DFT results

1. C₁₂H₉BrN₂O in No. 2: r2SCAN+rVV10 shifted to the HSE06 gap direct optical absorption onset E_onset at 1 μm⁻¹ 3.56 eV, calculated absorption onset energy minus bandgap 0.03 eV, direct optical absorption onset E_onset at 10 μm⁻¹ 3.66 eV, α_direct at λ = 589 nm 0.00 per μm, photovoltaic efficiency limit of a 0.5 μm film from direct optical transitions 1.0 %
2. Zr₂Pd₉Cu in No. 123: r2SCAN meta-GGA calculated VBM–CBM gap 0.00 eV
3. InTeCl in No. 14: r2SCAN+rVV10 calculated Eg (direct) 2.13 eV, calculated band gap with SOC 1.99 eV
4. La₃InTe₆ in No. 36: r2SCAN with spin–orbit coupling valence-band spin splitting 0.00 meV, conduction-electron spin splitting 3 meV